Computed values

formula	space group	system	functional	result
Ti15ReS32	Cm	-	DFT-r2SCAN	atomic volume 20 Å3/atom
BaSr4Au2O8	I4/mmm	-	DFT-r2SCAN	computed bandgap energy 1.8 eV
Sc16In15GaS48	P1	-	HSE06+D3	computed bandgap energy 2.6 eV
LaPt2Ge2	P4/nmm	(100) surface	r2SCAN+rVV10	workfunction 4.1 eV
MgHgCd2S4	I-42m	-	r2SCAN+rVV10	density ρ 4.90 g cm⁻³; energy above the convex hull of competing phases 29 meV/atom; E_coh 3.04 eV per atom
HgSnSe	Cmme	-	r2SCAN+rVV10	modulus of elasticity in shear 11 GPa; elastic modulus 30 GPa
ZrTaC	Pnma	-	DFT-r2SCAN	atomic volume 15 Å3/atom
γ-Ca2SiO4	Pnma	ion: Cu, by: interstitial, directions: 1	a learned potential (on structures that it relaxed and DFT didn't)	lowest barrier to long-range interstitial Cu migration from a machine-learned interatomic potential 0.307 eV
Li24Nb7WO32	Cm	-	DFT-r2SCAN	density ρ 4.25 g cm⁻³; energy above the convex hull of competing phases 15 meV/atom; E_coh 5.42 eV per atom
Ba3LaIn4	P4/mmm	-	DFT-PBEsol	E_form -0.4 eV per atom
Y2IrGa3	Pmc21	-	r2SCAN+rVV10	atomic volume 19 Å3/atom
HoOs2	P63/mmc	-	DFT-r2SCAN	density ρ 17.10 g cm⁻³; energy above the convex hull of competing phases -228 meV/atom; density of states at the Fermi level 1.01 per eV per atom